CoI₂O₆ (001) surface (space group P2₁), 9.3 Å slab / HSE12 (remark: doubtful: it includes the strain energy of another functional's geometry) / surface energy 0.47 J/m²
Cs₃H₂F (110) surface (space group I4/mmm), 6.1 Å slab / HSE06 / surface energy 0.09 J/m²
Rh₅CuAl₆ (001) surface (space group Immm), 6.4 Å slab / rev-vdW-DF2 (remark: doubtful: it includes the strain energy of another functional's geometry) / surface energy 1.74 J/m²
Cr2Fe (space group Fmmm), (010) surface, 9.7 Å film / MEAM (force field) / surface energy 2.24 J/m²